Simulation summary

r2SCAN meta-GGA predicts that a dilute Sb dopant in hexagonal TiB₂ (remark: it replaces Ti) has a heat of solution at saturation of 6.18 eV and a change of volume of 7.9 Å³ per solute atom. r2SCAN meta-GGA gives the neutral Va_Zn defect in hexagonal ZnS [P6₃mc] (2b site (1/3, 2/3, 0.06), Zn-rich conditions) a formation energy of 4.66 eV. HSE06 hybrid DFT gives the (001) surface plane of tetragonal SnPb₃Te₄ [P4/mmm] (PbTe termination above PbTe and PbTe, from the bulk band edges) an electron affinity of 3.59 eV. r²SCAN+rVV10 with HSE06 band edges predicts that the Si_P defect in triclinic CuP₁₀ [P-1] (Wyckoff position 2i (0.5, 0.63, 0.25), at the chemical potential limit that most favours the defect) has a formation energy with Fermi level at valence band top (charge 0) of 1.54 eV and a formation energy with Fermi level at valence band top (charge -1) of 1.97 eV. r²SCAN with HSE06 band edges predicts that the Va_O defect in orthorhombic NbScO₄ [Pnc2] (4c site (0.19, 0.21, 0.29)) (remark: further charges may be stable) has a zero phonon line (hole capture at charge +1) of 3.45 eV, a relaxation energy (hole capture at charge +1) of 0.99 eV, a mean phonon energy (hole capture at charge +1) of 66 meV, a lower bound on the Huang Rhys factor (hole capture at charge +1) of 15.0, a classical barrier to nonradiative capture (hole capture at charge +1) of 1.52 eV and an emission peak if radiative (hole capture at charge +1) of 2.46 eV. r2SCAN meta-GGA predicts that the Ge_Si–Ge_Si center in β-Si₃N₄ (remark: Ge_Si–Ge_Si(-4) has rearranged away from the named sites; Ge_Si–Ge_Si(-4) may not be converged; some electrons of Ge_Si–Ge_Si(-4) may be the host's own) has a transition level above valence band (-2/-4) of 4.83 eV. r2SCAN meta-GGA gives Geᵢ diffusion in diamond-cubic C (q=+2) a migration barrier (in all three dimensions) of 5.19 eV. r2SCAN meta-GGA predicts that the (100) surface plane of tetragonal Al₄PdY₅ [P4/mmm] (5 Y termination above PdAl₄ and, on the other side, PdAl₄ termination above 5 Y) has a mean surface energy of 1.47 J/m² and a mean tensile surface stress averaged over directions of 0.9 N/m. r2SCAN meta-GGA gives the (10-10) surface plane of hexagonal MnTaSi [P-62m] (Ta termination above Si) a tensile surface stress averaged over directions of 1.1 N/m. PBE0 gives the N_O–P_Si center in α-quartz SiO₂ [P3₂21] a binding energy (positive if they attract) (N_O(0) + P_Si(+1) → N_O–P_Si(+1)) of 0.32 eV and a binding energy (positive if they attract) (N_O(-1) + P_Si(+1) → N_O–P_Si(0)) of 2.42 eV. r2SCAN meta-GGA gives the (221) surface plane of orthorhombic In₂Au₄Pd [Cmmm] (In2Au4Pd termination above In2Au4Pd) a tensile surface stress averaged over directions of 2.2 N/m. r²SCAN+rVV10 with HSE06 band edges predicts that the Va_Se defect in orthorhombic CuYBaSe₃ [Cmcm] (8f position, fractional coordinates 0, 0.36, 0.56, synthesis conditions most favouring the defect) (remark: further charges may be stable) has a formation energy with Fermi level in mid gap of 2.60 eV. r²SCAN with HSE06 band edges predicts that the Tm_Mg defect in orthorhombic Al₂MgO₄ [Cmcm] (at the chemical potential limit most favorable to the defect) (remark: further charges may be stable) has a formation energy with Fermi level at valence band top (charge +1) of -3.55 eV and a formation energy with Fermi level at valence band top (charge 0) of 3.21 eV. r2SCAN meta-GGA predicts that a neutral Ni vacancy in Ni3N [P6322] (Ni-rich) has a unrelaxed formation energy of 0.90 eV and a change of net moment of 0.0 μB. r2SCAN meta-GGA gives the neutral Va_Li defect in orthorhombic PtLi₂H₂ [Immm] (lithium-rich environment) a unrelaxed formation energy of 1.53 eV and a change of net moment of 0.0 μB. r2SCAN meta-GGA predicts that the (100) surface plane of xenotime HoPO₄ (O termination above HoPO₂) has a surface energy of 0.80 J/m2.